crystal, space group, functional, calculated density [g/cm^3], decomposition energy (negative if stable) [meV atom⁻¹], atomisation energy per atom [eV per atom], total DOS at the Fermi energy [per eV per atom]
MoAlB4, P6/mmm, r2SCAN, 5.36, 85, 5.84, 0.38
Fe3CoP2, Amm2, r2SCAN, 7.34, 12, 4.62, 0.31
ScFe2Ge2, I4/mmm, r2SCAN, 6.46, 20, 4.61, 0.37
EuNiGa4, Cmcm, r2SCAN, 7.74, 18, 3.54, 0.36